Simulation summary

Q: What does DFT (r2SCAN) give for AlKSi (P4/nmm)?
A: The volume per atom is 24.9 A^3/atom.

Q: What does DFT (PBEsol) give for CdZn5 (P-6m2)?
A: The volume per atom is 15.4 A^3/atom.